| Compound | Symmetry | Case | Theory | Direction-averaged hole mass from G0W0 [mₑ] |
|---|---|---|---|---|
| stannite-type silver zinc tin sulfide | - | - | G0W0 from r2SCAN, with spin-orbit coupling where it matters, averaged at 300 K, over all directions | 0.834 |
| ordered Mg0.25Zn0.75O | Cm, no. 8 | - | G0W0 from r2SCAN, with spin-orbit coupling where it matters, averaged at 300 K, over all directions | 1.89 |
| AgMg2InTe4 | I-42m | - | G0W0 from r2SCAN, with spin-orbit coupling where it matters, averaged at 300 K, over all directions | 0.671 |
| aluminum arsenate (AlAsO4) | I-4, no. 82 | - | G0W0 from r2SCAN, with spin-orbit coupling where it matters, averaged at 300 K, over all directions | 14.98 |
| cadmium hafnate (CdHfO3) | Pnma, no. 62 | - | G0W0 from r2SCAN, with spin-orbit coupling where it matters, averaged at 300 K, over all directions | 3.86 |
| Ag2 Ge1 Hg1 Se2 Te2 | C2, no. 5 | start: r²SCAN, carriers: holes | G0W0 from r2SCAN, with spin-orbit coupling where it matters, averaged at 300 K, over all directions | 0.507 |
| barium tritelluride (BaTe3) | P-421m, no. 113 | - | G0W0 from r2SCAN, with spin-orbit coupling where it matters, averaged at 300 K, over all directions | 1.806 |
| Mg1 N2 Ti1 | R-3m, no. 166 | - | G0W0 from r2SCAN, with spin-orbit coupling where it matters, averaged at 300 K, over all directions | 0.546 |